{"formula": "fluorinated monoclinic HfO2(-111) with a surface F density of 18.3 × 10¹⁴ cm⁻²", "case": "surface Hf atom (bonded to 5 F and O, and to O of the adsorbate; 0.8 Å below the adsorbate-free surface's top heavy atom) beside intact adsorbed acetylacetone (enol), coverage 0.76 per nm²", "xc": "r2SCAN ΔSCF on r2SCAN+rVV10 geometries", "remark": "its lab check passed, but had no case like this; the surface is metastable, as it has a lower form; a bond of the surface opens; less sure for a transition metal in a compound", "Hf 4f7/2 core-level shift with respect to the substrate line [eV]": 1.84, "initial-state component of the Hf 4f7/2 binding energy shift with respect to the substrate line [eV]": 1.44, "ΔBE_final(Hf 4f7/2) vs. substrate peak [eV]": 0.40}